RPBE run on AuAl2 (Fm-3m), interstitial N next to a vacancy of Al (remark: not checked against measurements; a lower pair with a displaced host atom isn't counted; only metastable, as the same atoms are lower as a pair) finished: ΔE_f relative to the most stable N site (Au-rich limit set by E_f = 0 for a native defect) = 0.29 eV, ΔE_f relative to the most stable N site (Al-rich limit set by E_f = 0 for a native defect) = 2.00 eV, formation energy relative to the most stable N site, at the midpoint of the chemical potential range = 0.85 eV